Computed values

| crystal | space group | functional | interband ε2 (0.5 eV) | interband ε2 (0.75 eV) | interband ε2 (1 eV) | interband ε2 (1.25 eV) | interband ε2 (1.5 eV) | interband ε2 (2 eV) |
|---|---|---|---|---|---|---|---|---|
| monoclinic BaAsN | No. 12 | r²SCAN+rVV10 | 4.2 | 1.8 | 1.4 | 4.5 | 9.0 | 3.1 |
| orthorhombic Nb8Ir | No. 69 | r2SCAN | 97 | 73 | 49 | 37 | 35 | 33 |
| orthorhombic Ta5Cu | No. 65 | r2SCAN | 113 | 62 | 44 | 38 | 30 | 20 |
| Fe5Ga2Al | I4/mmm | r2SCAN | 42 | 29 | 23 | 17 | 15 | 15 |